Calculated properties

Ga₂PN (P-4m2) by PBE+D3 => energy relative to the composition-weighted average of GaP and GaN in their F-43m forms 216.9 meV per atom
Ga₄P₃N (P-43m) by r²SCAN (remark: doubtful: it includes the strain energy of another functional's geometry) => energy relative to the composition-weighted average of GaP and GaN in their F-43m forms 166.7 meV per atom